Calculated properties

PBE gives cubic perovskite YAlO3 in Pm-3m an a-axis lattice constant of 3.718 Å, a crystallographic density D_x of 5.294 g cm⁻³, an avg. NN distance r_NN of 2.013 Å and a minimum distance from Al to any other atom of 1.859 Å. Experimentally, YAlO3 (perovskite, Pnma) has a density of 5.35 g/cm³ (from unit-cell volume). PBEsol gives Co2PtNi in C2/m (+1.2% biaxial strain in the (001) plane) an a-axis lattice constant of 8.536 Å, a lattice parameter b of 2.624 Å, a c of 4.326 Å, a crystallographic density D_x of 12.99 g cm⁻³, an avg. NN distance r_NN of 2.486 Å and a distance from cobalt to the closest atom in its first coordination shell of 2.443 Å. PBEsol gives orthorhombic PtNiGe2 in Pmc21, #26 (-2.4% uniaxial strain along [010]) an a-axis lattice constant of 3.595 Å, a lattice parameter b of 5.830 Å, a c of 5.547 Å, a crystallographic density D_x of 11.40 g cm⁻³, an avg. NN distance r_NN of 2.393 Å and a distance from germanium to the closest atom in its first coordination shell of 2.374 Å. PBE predicts that tetragonal W4MnSi in P4/mcc, #124 has an a-axis lattice constant of 5.995 Å and a c of 4.906 Å.